Within r2SCAN with a full core hole, an O atom (neighbours Ga at 1.85 Å (which has 4 O), Ga at 1.87 Å (4 O), In at 2.13 Å (5 O)) in In-Ga-Zn oxide (amorphous, 1:3:2 metal atomic ratio) (pristine, quenched model 7, 1 eV broadening, energies calibrated against the measured ZnO peak) (remark: not checked against measurements; a learned potential made the glass) is found to have an O K-edge absorption intensity at the top of peak 1 of 5 (as a cross section) of 1.03 Mb, an O K-edge XAS intensity at the top of peak 2 of 5 (as a cross section) of 1.05 Mb, a σ_peak (O K-edge XAS, peak 3 of 5) of 1.06 Mb, a photoabsorption cross-section σ at O K-edge peak 4 of 5 of 0.53 Mb and a photoabsorption cross-section σ at O K-edge peak 5 of 5 of 0.43 Mb.

An F atom (bonded to 2 Hf of the surface; one of 2 alike) of reacted XeF2 (split into Xe (on Hf) and 2 × F (on Hf)) on bare, unpassivated (001) surface of the monoclinic polymorph of HfO2 (areal coverage of 0.95 per square nanometer) was studied in r2SCAN ΔSCF on r2SCAN+rVV10 geometries (remark: its lab check passed, but had no case like this; the surface is metastable, as it has a lower form; other products may be lower), where its F 1s BE (vs. E_vac of the adsorbate-free surface, one-point calibration to experiment) equals 690.35 eV.

Within r2SCAN+rVV10, antipolar Pbca-ZrO2 with 6.25% of the host cations replaced by lanthanum and 1.56% of the oxygen sites left vacant to compensate (epitaxially strained to the (111) plane of the polar phase at -2% biaxial strain, in its own lowest-energy orientation, single Zr30La2O63 SQS) (remark: not checked against measurements) is found to have a film energy relative to the polar orthorhombic phase (Pca2_1) film of -4.3 meV per formula unit.

A neutral As atom on C's site in bare diamond(001) surface, 2×1 reconstructed (1.01 nm² surface cell) was studied in rev-vdW-DF2//r2SCAN+rVV10 (remark: r2SCAN+rVV10 missed its lab check; a carrier lies partly on the slab's underside; its electronic state is in doubt; the reference's carrier lies at the surface, so it depends on that one's depth), where its second-layer (first subsurface layer) segregation energy, referenced to the ninth layer, negative if favourable equals -4.01 eV, its E(layer 3, between dimer rows) − E(layer 9) equals -3.18 eV, its E_seg(9→4), inter-row site, negative = favourable equals -2.21 eV, its energy change on moving the atom from the ninth to the fourth layer, beneath a dimer row equals 0.34 eV and its layer-9-to-layer-6 segregation energy, negative values favour segregation equals -0.38 eV.

The complex formed by Na in an interstitial position and Si-site Ga (Na_i–Ga_Si) in alpha-quartz SiO2 (space group #154) (charge +1, spin 1/2, about C1 symmetry, nucleus: O with 1 Si at 1.70 Å and 1 Ga at 1.97 Å, with the most spin) was studied in hybrid DFT (HSE06) (remark: HSE06, which gave the structure, may spread the hole too far), where its p-projected spin magnetization within the atom's PAW sphere equals 0.661 electrons.

One impact of a neutral 50 eV Ar atom on Mo(110), with half a layer of O in threefold hollows (2×1) (incident along the normal, on a line that passes 0.97 Å from Mo 0.1 Å below the top and 1.70 Å from Mo at the top, slab at 0 K) was studied in RPBE molecular dynamics (remark: not checked against measurements; one trajectory, not a mean), where its maximum depth d_max of Ar below the topmost host atom (negative above it) equals -0.35 Å and its maximum recoil energy of any slab atom equals 14.42 eV.

Within HSE06 at r2SCAN's lattice, the complex formed by H in an interstitial position and La-site Si (H_i–Si_La) in hexagonal La2O3 (space group #164) (charge 0, Cs symmetry, local vibrational mode: the highest of 7) is found to have a harmonic mode frequency ω (70-site supercell, Brillouin zone sampled at one point) of 1089 cm-1.

A Ga atom (bonded to 4 O; to 5 O without the defect; 2.18 Å from the defect) at an O vacancy (charge +2; the missing O was bonded to 2 Ga and 1 Zn; nearest metals Zn at 1.7 Å, Ga at 2.2 Å, Ga at 2.6 Å, Ga at 3.1 Å and Zn at 3.1 Å) in a-GaZnO (Ga:Zn = 2:1) was studied in DFT (r2SCAN) (remark: not checked against measurements; a learned potential made the glass; includes a lasting rearrangement of the glass; without the cell's charged background, about 0.2 eV higher per unit of positive charge; with the core hole its sign may differ), where its initial-state contribution to the Ga 1s binding energy shift from the average over Ga atoms in the defect-free film equals -0.20 eV and its initial-state Ga 1s core-level binding energy shift relative to the same atom in the defect-free structure equals 0.04 eV.

an La atom dissolved interstitially in amorphous MoN (largest interstitial voids as initial sites, relaxed, arithmetic mean over sites) was studied in RPBE on r2SCAN geometries (remark: the same calculation in r2SCAN missed its lab check; a learned potential made the glass; some hops end in hardly any well; single hops understate the barrier to diffusion), where its lowest single-hop migration barrier equals 2.44 eV.

gaseous TeMePh (name: methyl(phenyl)tellurium) was studied in ωB97M-V without VV10//ωB97X-D3(BJ) (remark: not checked against measurements), where its isotropic static electronic polarizability equals 18.9 Å³.

Within binary-encounter-Bethe (BEB) theory on Hartree-Fock orbitals with an ωB97M-V threshold, gaseous CoI(CO)3 (name: tricarbonyliodocobalt) (remark: not checked against measurements; its ionization threshold is unsure; a ground state's spin is unsure) is found to have a total electron ionization cross section at 10 eV of 1.10 Å², a total electron ionization cross section at 12 eV of 2.57 Å², a total electron ionization cross section at 15 eV of 4.46 Å², a total electron ionization cross section at 20 eV of 6.98 Å² and a total electron ionization cross section at 30 eV of 11.2 Å².

Ga on In's site next to Zn on In's site in bixbyite In2O3 (space group Ia-3) (charge 0, spin 1/2, on the In site with 6 O at a mean 2.18 Å and the In site with 6 O at a mean 2.19 Å, about C1 symmetry, nucleus: O with 1 Ga at 2.12 Å and 2 In at 2.21 to 2.31 Å, with the most spin) was studied in DD-PBE0 on HSE06 geometries (remark: a lower, rearranged state exists), where its isotropic hyperfine parameter a for ¹⁷O equals -47.0 MHz, its A_dip(¹⁷O) (A∥ = A_iso + 2A_dip) equals -124 MHz, its e²qQ/h for ¹⁷O equals -13.2 MHz and its ∫(ρ↑ − ρ↓) dV over the atom's Voronoi cell equals 0.837 electrons.

Vacancy-trapped iodine in Pt (space group #225) (I neighboring 12 Pt, incl. vacancy formation, μ_I from I2(g)) was studied in DFT (r2SCAN) (remark: not checked against measurements; run without spin, though r2SCAN would give the crystal moments), where its heat of solution without zero-point correction equals 2.57 eV and its heat of solution with zero-point correction equals 2.57 eV.

Within rev-vdW-DF2//r2SCAN+rVV10, the ligand transfer F* + Sn(acac)2 → acac* + SnF(acac), which hands acac to a top Hf atom (originally bonded to 6 F) on (100) facet of HfF4 (1.52 nm² surface cell) (remark: not checked against measurements) is found to have a relative energy of the most stable bound configuration found, referenced to the separated reactants of -2.64 eV and a reaction energy from the most strongly bound state found to the separated products of 1.47 eV.

SiBr2Cl* → SiBrCl* + Br* on the Si-terminated Mo5Si3(110) surface was studied in RPBE//rev-vdW-DF2 (remark: the saddle has no imaginary mode on a rigid slab; the saddle is mainly another motion than the bond's breaking), where its activation barrier relative to the adsorbed reactant equals 0.09 eV.

The complex formed by an O vacancy and Ge-site Al (VO–AlGe) in α-quartz GeO2 (space group #152) (charge 0, spin 1/2, about C1 symmetry, nucleus: Al with 4 O at 1.69 to 1.97 Å, part of the defect, 4.35 Å from the atom with the most spin) was studied in DD-PBE0 on HSE06 geometries (remark: the isotropic part lacks core polarization), where its ²⁷Al isotropic hyperfine coupling constant equals -0.27 MHz and its ²⁷Al dipolar hyperfine coupling b (A∥ = a_iso + 2b) equals 0.30 MHz.

Within DFT (PBEsol), InAs (space group #216) ([100] tensile test at a constant confining pressure of 8 GPa, other stresses relaxed, stress and strain measured from the hydrostatically compressed state) (remark: past the first instability in r2SCAN) is found to have a true stress at 20% elongation of 12.6 GPa, a true stress at 22.5% elongation of 13.6 GPa, a true stress at 25% elongation of 14.2 GPa, a true stress at 26.5% elongation of 14.5 GPa, a true stress at 27.5% elongation of 14.4 GPa and a true stress at 28.7% elongation of 13.9 GPa.

Within DFT (r2SCAN), silicon-doped tetragonal-phase Hf0.75Zr0.25O2 (P42/nmc), doping level 3.12% of cation sites (no applied stress, one SQS realization with cell contents Hf23Zr8SiO64) (remark: not checked against measurements; the tetragonal cell is distorted, and is tetragonal only on average) is found to have a shortest pseudocubic lattice parameter of 5.063 Å, a middle pseudocubic lattice parameter of 5.078 Å and a largest of the three pseudocubic cell lengths of 5.224 Å.

Within DFT (r2SCAN), a Ga atom (with a share of the trapped electrons; neighbours O at 1.88, 1.91 and 1.94 Å; nearest metal Ga at 2.50 Å; 1.63 Å from the defect) at an O vacancy (charge 0; the missing O was bonded to 3 Ga; nearest metals Ga at 1.5 Å, Ga at 1.6 Å, Ga at 2.1 Å, Ga at 3.2 Å and Ga at 3.4 Å) in amorphous-phase Ga2O3 (remark: not checked against measurements; a learned potential made the glass; with the core hole its sign may differ) is found to have an initial-state contribution to the Ga 1s binding energy shift from the average over Ga atoms in the defect-free film of 0.03 eV and an initial-state Ga 1s core-level binding energy shift relative to the same atom in the defect-free structure of 0.18 eV.

Within DFT (r2SCAN), an In atom (bonded to 6 O; 3.93 Å from the defect) at an O vacancy holding one H (charge -1; as H on metal; the missing O was bonded to 4 In; nearest metals In at 1.7 Å, In at 2.3 Å, In at 2.4 Å, In at 2.7 Å and In at 3.2 Å) in a-InGaO (In:Ga = 3:1) (remark: such values missed their lab check, which had only other elements; a learned potential made the glass; it may ionize in a larger cell; metals trap two of the electrons, and in HSE06 such forms are almost never as stable as charge +1) is found to have a C_Q (e²qQ/h) of ¹¹⁵In of -135 MHz and an asymmetry ηQ of the quadrupole coupling tensor of 0.34.

Within PBE0-D4//rev-vdW-DF2, solid Os(C20H28) (C20H28 has SMILES CC(C)(C)C([c-]1cccc1)C([c-]1cccc1)C(C)(C)C) (molecular crystal, space group Pbca, 8 formula units per primitive cell, hypothetical packing copied from the Ru analogue) (remark: the same calculation in rev-vdW-DF2 missed its lab check on differences between like compounds) is found to have an E_sub (no ZPE or thermal corrections) of 111.5 kJ mol⁻¹, a sublimation enthalpy at 298 K from the static energy with a −2RT correction of 106.5 kJ mol⁻¹ and a D4 vdW part of the vibrationless sublimation energy of 123.4 kJ mol⁻¹.

bond cleavage in HCOOH* to yield COOH* and H* on Rh(111) with an acetylacetonate adlayer of 1.3 ligands nm⁻² (1.57 nm² cell, acac: acetylacetonate) was studied in harmonic transition-state theory on RPBE//rev-vdW-DF2 (remark: any barrier to entering the layer is left out), where its base-10 logarithm of the reaction probability per incident gas molecule at 300 °C, if not blocked by the layer equals -10.0.

A C atom (in C5H7CuO2; bonded to H and 2 C) of the adsorbed product of the step Si-H* + Cu(acac)2 → Si-Cu(acac)* + Hacac on Si(100)-(2×1), with one H on each dimer atom (coverage 0.85 per nm²) was studied in HSE06 ΔSCF on r2SCAN+rVV10 geometries (remark: not checked against measurements; the product may have lower forms), where its XPS chemical shift of C 1s vs. C bonded to 4 H in CH4(g) equals -2.32 eV.

Within r2SCAN on HSE06 geometries, the complex formed by O-site N and O-site N (NO–NO) in InGaZnO4 (space group #10) (Ga and Zn ordered in rows, charge +1, spin 1/2, on the O site with 2 Ga and 2 Zn at a mean 1.99 Å and the O site with 2 Ga and 2 Zn at a mean 1.99 Å, about C2h symmetry, nucleus: Ga with 5 O at 1.88 to 2.16 Å, 3.55 Å from the atom with the most spin, mean of 4 alike) is found to have a ∫(ρ↑ − ρ↓) dV over the atom's Voronoi cell of 0.000 electrons.

Within hybrid DFT (HSE06), Al-site Mo (MoAl) in wurtzite AlN (space group #186) (charge 0, spin 1/2, about Cs symmetry, nucleus: N with 3 Al at 1.87 to 1.89 Å and 1 Mo at 1.98 Å, 1.98 Å from the atom with the most spin, mean of 2 alike) (remark: the ground state is unsure; the sign means little, as η is near 1) is found to have a ¹⁴N NQCC of -0.46 MHz and an asymmetry of the EFG tensor of 0.95.

the encounter complex of MoI4 and SiF2 preceding the gas-phase insertion that yields Mo(SiF2I)I3 (S = 1) was studied in ωB97X-D3(BJ), where its distance between the Mo and I atoms whose bond is broken in the reaction equals 2.61 Å, its molybdenum-iodine bond order from Mayer analysis for the bond that the reaction breaks equals 0.99, its Mo-Si bond distance (bond that forms during the reaction) equals 3.49 Å, its Mo-Si MBO (bond formed on reaction) equals 0.05, its Si-I bond distance (bond that forms during the reaction) equals 2.93 Å and its Si-I MBO (bond formed on reaction) equals 0.39.

Within harmonic transition-state theory on rev-vdW-DF2, CH2N(a) → HCN(a) + H(a) on CoSi2(110)-Co/Si (remark: this method missed its lab check on barriers) is found to have a log10 k_fwd (s⁻¹) at 200 °C of 2.2, a log10 k_fwd (s⁻¹) at 300 °C of 4.1, a log10 k_fwd (s⁻¹) at 400 °C of 5.4 and a log10 kb (s⁻¹ per site, unit coverages) at 300 °C of 7.3.

the second intermediate in the aqueous oxidation of the Al-P bond of AlCl2(H2O)-PH2 (a cluster model of AlP) by H2O2 (3 further explicit waters, etchant at 1 mol/L, multistep oxidation; at this point: with the bond whole and a new group other than water on the metal) was studied in B3LYP-D4/C-PCM, where its distance between the central Al and the leaving P equals 2.590 Å.

Within PBEsol ΔSCF on r2SCAN+rVV10 geometries, an O atom (in a molecule with no bond to the surface; bonded to C; accepting 2 H bonds from O) of intact adsorbed tBuCOOH on hydroxyl-terminated α-Al2O3(0001) at a bridging OH coverage of 15.3 nm⁻² (areal coverage of 0.73 per square nanometer) is found to have an O 1s BE (vs. E_vac of the adsorbate-free surface, one-point calibration to experiment) of 536.43 eV and a binding energy offset of the oxygen 1s photoemission peak from the substrate's own peak of 2.09 eV.

Within harmonic transition-state theory on optB88-vdW//rev-vdW-DF2, the reaction Hf(NH3)CpCl* → Hf(NH2)CpCl* + H* on Hf/N-terminated HfN(100) (remark: the same calculation in rev-vdW-DF2 missed its lab check on barriers; the barrier may be too low, as DFT didn't follow the whole path) is found to have a log10 k_fwd (s⁻¹) at 200 °C of 7.4, a log10 k_fwd (s⁻¹) at 300 °C of 8.4, a log10 k_fwd (s⁻¹) at 400 °C of 9.1 and a log10 kb (s⁻¹ per site, unit coverages) at 300 °C of -9.0.

Within hybrid DFT (HSE06), Ti-site Zn (ZnTi) in antiferrodistortive SrTiO3 (charge -1, spin 1/2, about C1 symmetry, nucleus: O with 2 Ti at 1.89 to 2.08 Å and 3 Sr at 2.70 to 2.79 Å, 5.1 Å from the atom with the most spin) (remark: this charge is never the stable one; some of the distortion may be the host's own; the sign means little, as η is near 1) is found to have an e²qQ/h for ¹⁷O of 1.14 MHz and an asymmetry of the EFG tensor of 0.90.

Magnesium atoms randomly occupying tantalum lattice sites in Ta (space group #229) (6.0 for every 100 atomic sites of the perfect crystal) was studied in r2SCAN on PBEsol geometries, where its rough proportion of the projected density of states (PDOS) at the Fermi energy due to tantalum equals 100 % and its rough proportion of the projected density of states (PDOS) at the Fermi energy due to magnesium equals 0.0 %.